| crystal | space group | case | method | remark | result |
|---|---|---|---|---|---|
| Fe3Pt2PdNi6 | Pmm2 | at 2.5 GPa | r2SCAN | - | mean density of states in a window of roughly ±0.4 eV centred on E_F 0.657 states/eV per atom; spin polarization P close to the Fermi level -57.29 %; largest local magnetic moment (spin contribution) 3.320 μB |
| W2ZrPd4Ge2Si2 | Immm | - | LDA | - | mean density of states in a window of roughly ±0.4 eV centred on E_F 0.584 states/eV per atom |
| Ni2AgPb | P4/mmm | - | HSE06 | - | mean density of states in a window of roughly ±0.4 eV centred on E_F 0.392 states/eV per atom |
| GaSb5Te9 | P3m1 | - | rVV10 | - | mean density of states in a window of roughly ±0.4 eV centred on E_F 0.307 states/eV per atom |
| LaMn2Sn2N | Cmmm | on the lattice of LaMn2Ge2N | r2SCAN | - | mean density of states in a window of roughly ±0.4 eV centred on E_F 0.463 states/eV per atom; largest local magnetic moment (spin contribution) 2.592 μB |
| IrRuRh4Ni2Al8 | Imm2 | - | vdW-DF-cx | - | mean density of states in a window of roughly ±0.4 eV centred on E_F 0.377 states/eV per atom |
| Hf3Fe2Ni | I4/mmm | - | r2SCAN | - | mean density of states in a window of roughly ±0.4 eV centred on E_F 0.652 states/eV per atom |
| VSn2TaTe7Se | Pm | - | r²SCAN+rVV10 | - | mean density of states in a window of roughly ±0.4 eV centred on E_F 0.465 states/eV per atom |
| SrLaAg2Si2 | Pmma | on the lattice of SrLaZn2Si2 | TM | - | mean density of states in a window of roughly ±0.4 eV centred on E_F 0.462 states/eV per atom |
| Zr6Co4AgAu | I4/mmm | +1% uniaxial strain along [001] | r2SCAN | - | mean density of states in a window of roughly ±0.4 eV centred on E_F 1.103 states/eV per atom; E_strain 0.292 meV per atom; σ_uniaxial (tensile > 0) 0.480 GPa |
| Co2Ni9As | P4/mmm | -2.4% biaxial strain in the (001) plane | PBEsol+SOC | - | mean density of states in a window of roughly ±0.4 eV centred on E_F 1.258 states/eV per atom; largest local magnetic moment (spin contribution) 1.684 μB; largest orbital moment magnitude on any atom 0.092 μB |
| Ag3Mn3VS8 | R-3m | - | r2SCAN | - | mean density of states in a window of roughly ±0.4 eV centred on E_F 0.325 states/eV per atom; spin polarization P close to the Fermi level 95.00 %; largest local magnetic moment (spin contribution) 3.682 μB |
| Zr3Ni4Si3Ge | Imm2 | -3% biaxial strain in the (001) plane, other dimensions held | r2SCAN | - | mean density of states in a window of roughly ±0.4 eV centred on E_F 0.349 states/eV per atom; E_strain 37.55 meV per atom; average in-plane stress (σ_xx + σ_yy)/2 (tensile > 0) -15.10 GPa |
| Pb2Sn2MgCdTe6 | C2 | - | r2SCAN | - | mean density of states in a window of roughly ±0.4 eV centred on E_F 0.093 states/eV per atom |
| NaCuZrSe3 | Cmcm | on the lattice of NaCuZrS3 | PBEsol | - | mean density of states in a window of roughly ±0.4 eV centred on E_F 0.109 states/eV per atom |
| LaCuSb2O7Cl | P4/mmm | at 12 GPa | PBEsol | doubtful: the average over energy may be far from the value at the Fermi level itself, and can even change the other way | mean density of states in a window of roughly ±0.4 eV centred on E_F 0.317 states/eV per atom |
| HfNb6C2N5 | Imm2 | at 16 GPa | r²SCAN+D3(BJ) | - | mean density of states in a window of roughly ±0.4 eV centred on E_F 0.380 states/eV per atom |
| Ge3Ga2Te6 | R-3m | - | r²SCAN+rVV10 | - | mean density of states in a window of roughly ±0.4 eV centred on E_F 0.344 states/eV per atom |
| SrMnNiGa2 | C2 | - | r2SCAN | - | mean density of states in a window of roughly ±0.4 eV centred on E_F 0.567 states/eV per atom; spin polarization P close to the Fermi level -9.74 %; largest local magnetic moment (spin contribution) 3.622 μB |
| LaAu3O4 | Pm-3n | - | HSE06 | - | mean density of states in a window of roughly ±0.4 eV centred on E_F 0.249 states/eV per atom |
| IrBiO4 | C2/c | - | MS2 | - | mean density of states in a window of roughly ±0.4 eV centred on E_F 0.553 states/eV per atom |
| 1T-LiTiS2 | - | - | LAK | - | mean density of states in a window of roughly ±0.4 eV centred on E_F 0.462 states/eV per atom |
| Nb2NiAl3 | P63/mmc | +2.4% biaxial strain in the (10-10) plane | rSCAN | - | mean density of states in a window of roughly ±0.4 eV centred on E_F 0.492 states/eV per atom |
| Ag8CuSn3 | P3m1 | - | OFR2 | doubtful | mean density of states in a window of roughly ±0.4 eV centred on E_F 0.361 states/eV per atom |